{"formula": "vanadium on Mo's site in free-standing monolayer 2H-MoS2", "xc": "r2SCAN+rVV10", "remark": "a lower bound, as the guest's own compounds aren't counted; not checked against measurements", "E_form of the neutral defect, Mo-rich, V reference: bcc bulk [eV]": 0.21, "E_form of the neutral defect, S-rich, V reference: bcc bulk [eV]": -2.56}
{"formula": "Mn on Mo's site beside a vacancy of Te in free-standing monolayer 2H-MoTe2", "xc": "rev-vdW-DF2", "remark": "a lower bound, as the guest's own compounds aren't counted; not checked against measurements", "uncharged-defect formation energy (Mo-rich, μ_Mn from bulk α-Mn) [eV]": 2.84, "uncharged-defect formation energy (Te-rich, μ_Mn from bulk α-Mn) [eV]": 2.57}
{"formula": "Cl on Se's site beside a vacancy of Se in the same plane in free-standing monolayer 2H-WSe2", "xc": "r2SCAN+rVV10", "remark": "a lower bound, as the guest's own compounds aren't counted; not checked against measurements", "formation energy of the neutral defect under W-rich conditions, with μ_Cl referenced to Cl2 gas [eV]": 1.83, "formation energy of the neutral defect under Se-rich conditions, with μ_Cl referenced to Cl2 gas [eV]": 3.45}
{"formula": "monolayer penta-PdSe2 (free-standing) containing C_Se", "xc": "rev-vdW-DF2", "remark": "a lower bound, as the guest's own compounds aren't counted; not checked against measurements", "formation energy for q = 0, Se-rich, with μ_C set by graphite [eV]": 3.07, "formation energy for q = 0, Pd-rich, with μ_C set by graphite [eV]": 2.88}
{"formula": "O on Se's site in free-standing monolayer 1T-PtSe2", "xc": "r2SCAN+rVV10", "remark": "a lower bound, as the guest's own compounds aren't counted; not checked against measurements", "formation energy of the neutral defect under Pt-rich conditions, with μ_O referenced to O2 gas [eV]": -0.19, "formation energy of the neutral defect under Se-rich conditions, with μ_O referenced to O2 gas [eV]": 0.34}
{"formula": "Y on Se's site in free-standing monolayer 2H-MoSe2", "xc": "DFT-HSE06", "remark": "not checked against measurements", "formation energy when neutral (from hcp Y and solid Se) [eV]": 1.29}
{"formula": "Mg on W's site in free-standing monolayer 2H-WS2", "xc": "DFT-HSE06", "remark": "not checked against measurements", "zero-charge defect formation energy, elemental metal reservoirs hcp Mg and bcc W [eV]": 3.74}
{"formula": "H_Se in free-standing monolayer InSe", "xc": "r2SCAN+rVV10", "remark": "a lower bound, as the guest's own compounds aren't counted; not checked against measurements", "formation energy of the neutral defect under In-rich conditions, with μ_H referenced to H2 gas [eV]": 1.73, "formation energy of the neutral defect under Se-rich conditions, with μ_H referenced to H2 gas [eV]": 2.93}
{"formula": "B on N's site beside a vacancy of N in free-standing monolayer h-BN", "xc": "rev-vdW-DF2", "remark": "depends on the cell's size; not checked against measurements", "formation energy when neutral (from α-B and N2 gas) [eV]": 12.65, "zero-charge formation energy in B-rich growth conditions [eV]": 7.55, "zero-charge formation energy in N-rich growth conditions [eV]": 15.20}
{"formula": "Cl on S's site in free-standing monolayer PdS2 (pentagonal)", "xc": "rev-vdW-DF2", "remark": "a lower bound, as the guest's own compounds aren't counted; not checked against measurements", "formation energy of the neutral defect under S-rich conditions, with μ_Cl referenced to Cl2 gas [eV]": 0.43, "formation energy of the neutral defect under Pd-rich conditions, with μ_Cl referenced to Cl2 gas [eV]": 0.14}